{"compound": "ordered Sn0.5Si0.5O2", "space_group": "F-43m, #216", "method": "DFT (PBEsol)", "mixing energy relative to SiO2 and SnO2 in the Fd-3m structure [meV per atom]": 17.34}